Computed values

Formula, Case, Functional, Remark, C_Q (e²qQ/h) of ¹⁷O [MHz]
amorphous InGaZnO4 of low density (5.24 g/cm³), "O atom (bonded to 1 In, 1 Ga and 1 Zn; 1.92 Å from the defect) at interstitial H (charge -1; as a hydroxyl; nearest metals Ga at 2.4 Å, Zn at 2.5 Å, Zn at 2.5 Å, In at 2.6 Å and In at 3.1 Å)", LAK on r²SCAN geometries, "such values missed their lab check; a learned potential made the glass; metals trap two of the electrons, and in HSE06 such forms are almost never as stable as charge +1; includes a lasting rearrangement of the glass", 3.78